bare Ni(110), recoil ejection of Ni from the surface, kick along the outward normal to the Ni atom, which has 7 Ni-Ni bonds to the surface and is outermost, 0.68 nm² cell at 0 K by r2SCAN molecular dynamics (remark: this method missed its lab check on differences between elements' cohesive energies; may be off, as the trajectory didn't conserve energy well; from the kinematics of one elastic head-on hit from behind, so not a sputtering threshold) → minimum He ion energy to give the threshold recoil 22.8 eV, minimum Ne ion energy to give the threshold recoil 7.14 eV, minimum Ar ion energy to give the threshold recoil 5.64 eV, minimum Kr ion energy to give the threshold recoil 5.61 eV, minimum Xe ion energy to give the threshold recoil 6.37 eV, minimum electron energy to give the threshold recoil 129 keV
amorphous InGaZnO4 bearing OH, reconstructed and then loaded with 0.9 HCl per square nanometre, recoil ejection of Cl from the surface, kick along the outward normal to the Cl atom, which has 1 Cl-In bond to the surface and is outermost, 1.16 nm² cell at 0 K by r2SCAN molecular dynamics (remark: not checked against measurements; it probably comes clear as an ion, and the cost of making it neutral is counted; a learned potential made the glass; from the kinematics of one elastic head-on hit from behind, so not a sputtering threshold) → minimum He ion energy to give the threshold recoil 12.9 eV, minimum Ne ion energy to give the threshold recoil 5.11 eV, minimum Ar ion energy to give the threshold recoil 4.74 eV, minimum Kr ion energy to give the threshold recoil 5.65 eV, minimum Xe ion energy to give the threshold recoil 7.05 eV, minimum electron energy to give the threshold recoil 71.3 keV
α-cristobalite SiO2(101) slab with F coverage 4.9 nm⁻² and 0.6 nm⁻² of additional HF, recoil ejection of H from the surface, kick along the outward normal to the H atom, which has 1 H-O bond to the surface and is outermost, 1.63 nm² cell at 0 K by r2SCAN molecular dynamics (remark: not checked against measurements; from the kinematics of one elastic head-on hit from behind, so not a sputtering threshold) → minimum He ion energy to give the threshold recoil 9.97 eV, minimum Ne ion energy to give the threshold recoil 35.4 eV, minimum Ar ion energy to give the threshold recoil 66.7 eV, minimum Kr ion energy to give the threshold recoil 136 eV, minimum Xe ion energy to give the threshold recoil 212 eV, minimum electron energy to give the threshold recoil 2.94 keV
initially clean asymmetric-dimer Ge(100)-p(2×2) with HBr added to a coverage of 1.6 × 10¹⁴ cm⁻², recoil ejection of Br from the surface, kick along the outward normal to the Br atom, which has 1 Br-Ge bond to the surface and is outermost, 1.28 nm² cell at 0 K by r2SCAN molecular dynamics (remark: this method missed its lab check on differences between elements' cohesive energies; from the kinematics of one elastic head-on hit from behind, so not a sputtering threshold) → minimum He ion energy to give the threshold recoil 20.8 eV, minimum Ne ion energy to give the threshold recoil 5.88 eV, minimum Ar ion energy to give the threshold recoil 4.26 eV, minimum Kr ion energy to give the threshold recoil 3.79 eV, minimum Xe ion energy to give the threshold recoil 4.02 eV, minimum electron energy to give the threshold recoil 123 keV
bare VN(100), recoil ejection of V from the surface, kick along the outward normal to the V atom, which has 5 V-N bonds to the surface and lies 0.33 Å below the highest atom, 0.67 nm² cell at 0 K by r2SCAN molecular dynamics (remark: not checked against measurements; r2SCAN probably overstates the slab's magnetism; the free atom's calculated spin isn't the real one's; from the kinematics of one elastic head-on hit from behind, so not a sputtering threshold) → minimum He ion energy to give the threshold recoil 29.8 eV, minimum Ne ion energy to give the threshold recoil 9.91 eV, minimum Ar ion energy to give the threshold recoil 8.18 eV, minimum Kr ion energy to give the threshold recoil 8.57 eV, minimum Xe ion energy to give the threshold recoil 10.0 eV, minimum electron energy to give the threshold recoil 162 keV
(110)-oriented tungsten with 4.7 × 10¹⁴ fluorine atoms/cm² added to its bare surface, recoil ejection of W from the surface, kick along the outward normal to the W atom, which has 10 W-W and 1 W-F bonds to the surface and lies 1.59 Å below the highest atom, 0.85 nm² cell at 0 K by r2SCAN molecular dynamics (remark: this method missed its lab check on differences between elements' cohesive energies; the free atom's calculated spin isn't the real one's; it probably has to squeeze past another atom; from the kinematics of one elastic head-on hit from behind, so not a sputtering threshold) → minimum He ion energy to give the threshold recoil 133 eV, minimum Ne ion energy to give the threshold recoil 31.2 eV, minimum Ar ion energy to give the threshold recoil 19.0 eV, minimum Kr ion energy to give the threshold recoil 12.9 eV, minimum Xe ion energy to give the threshold recoil 11.5 eV, minimum electron energy to give the threshold recoil 591 keV
aminated monoclinic HfO2(001), with 3.8 bridging NH2 and 3.8 bridging OH per nm², then modified (added HCl: 1.9 per nm²), recoil ejection of Cl from the surface, kick along the outward normal to the Cl atom, which has 2 Cl-Hf bonds to the surface and lies 0.96 Å below the highest atom, 1.06 nm² cell at 0 K by r2SCAN molecular dynamics (remark: not checked against measurements; it probably comes clear as an ion, and the cost of making it neutral is counted; from the kinematics of one elastic head-on hit from behind, so not a sputtering threshold) → minimum He ion energy to give the threshold recoil 19.1 eV, minimum Ne ion energy to give the threshold recoil 7.53 eV, minimum Ar ion energy to give the threshold recoil 6.99 eV, minimum Kr ion energy to give the threshold recoil 8.34 eV, minimum Xe ion energy to give the threshold recoil 10.4 eV, minimum electron energy to give the threshold recoil 102 keV
hydrogen-terminated Si0.5Ge0.5 (100)-(2×1) with singly capped dimer atoms, modified by adding 2.4 × 10¹⁴ cm⁻² of HF, recoil ejection of F from the surface, kick along the outward normal to the F atom, which has 1 F-Si bond to the surface and is outermost, 1.22 nm² cell at 0 K by r2SCAN molecular dynamics (remark: not checked against measurements; may be off, as the trajectory didn't conserve energy well; from the kinematics of one elastic head-on hit from behind, so not a sputtering threshold) → minimum He ion energy to give the threshold recoil 9.26 eV, minimum Ne ion energy to give the threshold recoil 5.33 eV, minimum Ar ion energy to give the threshold recoil 6.10 eV, minimum Kr ion energy to give the threshold recoil 8.84 eV, minimum Xe ion energy to give the threshold recoil 12.1 eV, minimum electron energy to give the threshold recoil 44.2 keV
initially bare diamond(100), with symmetric dimers (2×1), then modified (added F: 7.9 per nm²), recoil ejection of F from the surface, kick along the outward normal to the F atom, which has 1 F-C bond to the surface and is outermost, 1.01 nm² cell at 0 K by r2SCAN molecular dynamics (remark: this method missed its lab check on differences between elements' cohesive energies; from the kinematics of one elastic head-on hit from behind, so not a sputtering threshold) → minimum He ion energy to give the threshold recoil 9.73 eV, minimum Ne ion energy to give the threshold recoil 5.60 eV, minimum Ar ion energy to give the threshold recoil 6.40 eV, minimum Kr ion energy to give the threshold recoil 9.29 eV, minimum Xe ion energy to give the threshold recoil 12.7 eV, minimum electron energy to give the threshold recoil 46.3 keV
bare TiN(111), ending in Ti, recoil ejection of Ti from the surface, kick along the outward normal to the Ti atom, which has 3 Ti-N bonds to the surface and is outermost, 0.93 nm² cell at 0 K by r2SCAN molecular dynamics (remark: not checked against measurements; r2SCAN probably overstates the slab's magnetism; the free atom's calculated spin isn't the real one's; from the kinematics of one elastic head-on hit from behind, so not a sputtering threshold) → minimum He ion energy to give the threshold recoil 24.6 eV, minimum Ne ion energy to give the threshold recoil 8.41 eV, minimum Ar ion energy to give the threshold recoil 7.07 eV, minimum Kr ion energy to give the threshold recoil 7.58 eV, minimum Xe ion energy to give the threshold recoil 8.96 eV, minimum electron energy to give the threshold recoil 135 keV
β-Si3N4(10-10) with surface densities of 4.5 nm⁻² for NH2 and 4.5 nm⁻² for NH, recoil ejection of N from the surface, kick along the outward normal to the N atom, which has 3 N-Si bonds to the surface and lies 2.70 Å below the highest atom, 1.32 nm² cell at 0 K by r2SCAN molecular dynamics (remark: not checked against measurements; it passes close to another atom; from the kinematics of one elastic head-on hit from behind, so not a sputtering threshold) → minimum He ion energy to give the threshold recoil 24.8 eV, minimum Ne ion energy to give the threshold recoil 17.8 eV, minimum Ar ion energy to give the threshold recoil 22.3 eV, minimum Kr ion energy to give the threshold recoil 35.0 eV, minimum Xe ion energy to give the threshold recoil 49.3 eV, minimum electron energy to give the threshold recoil 99.9 keV
fluorinated monoclinic ZrO2(001) surface with 7.5 bridging fluorine atoms per square nanometre, recoil ejection of Zr from the surface, kick along the outward normal to the Zr atom, which has 4 Zr-O and 2 Zr-F bonds to the surface and lies 1.14 Å below the highest atom, 1.07 nm² cell at 0 K by r2SCAN molecular dynamics (remark: not checked against measurements; may be off, as the trajectory didn't conserve energy well; the free atom's calculated spin isn't the real one's; it passes close to another atom; from the kinematics of one elastic head-on hit from behind, so not a sputtering threshold) → minimum He ion energy to give the threshold recoil 84.3 eV, minimum Ne ion energy to give the threshold recoil 22.9 eV, minimum Ar ion energy to give the threshold recoil 16.0 eV, minimum Kr ion energy to give the threshold recoil 13.6 eV, minimum Xe ion energy to give the threshold recoil 14.0 eV, minimum electron energy to give the threshold recoil 404 keV
initially bare cubic TaN(100), then modified (N replaced by 3 F: 2.6 per nm²), recoil ejection of F from the surface, kick along the outward normal to the F atom, which has 1 F-Ta bond to the surface and is outermost, 0.77 nm² cell at 0 K by r2SCAN molecular dynamics (remark: not checked against measurements; the fragment may still share charge with the slab where its flight was stopped; r2SCAN probably overstates the slab's magnetism; from the kinematics of one elastic head-on hit from behind, so not a sputtering threshold) → minimum He ion energy to give the threshold recoil 10.9 eV, minimum Ne ion energy to give the threshold recoil 6.29 eV, minimum Ar ion energy to give the threshold recoil 7.19 eV, minimum Kr ion energy to give the threshold recoil 10.4 eV, minimum Xe ion energy to give the threshold recoil 14.2 eV, minimum electron energy to give the threshold recoil 51.8 keV